DFT results

Task: estimate the HSE06 result for As₂Ga₂In₂PSb (space group Pmm2) (remark: doubtful: it includes the strain energy of another functional's geometry).
Answer: mixing enthalpy with respect to Pmm2 In₄PAs₂Sb and Pmm2 Ga₄PAs₂Sb 23.81 meV/atom

Task: estimate the PBE result for As₂GaIn₃PSb (space group Pm) (remark: doubtful: it includes the strain energy of another functional's geometry).
Answer: mixing enthalpy with respect to Pmm2 In₄PAs₂Sb and Pmm2 Ga₄PAs₂Sb 8.981 meV/atom